Calculated properties

HSE06 run on cubic Y2O3 (Ia-3), Bi on Y's site, charge -1, spin 1/2, on the Y site with 6 O at a mean 2.28 Å, about C3 symmetry, nucleus: Y with 6 O at 2.24 to 2.34 Å, 3.74 Å from the atom with the most spin, mean of 3 alike (remark: this charge is never the stable one; the isotropic part lacks core polarization) finished: isotropic ⁸⁹Y hyperfine coupling a = -0.76 MHz, axial ⁸⁹Y hyperfine coupling b (A∥ = a + 2b) = -0.60 MHz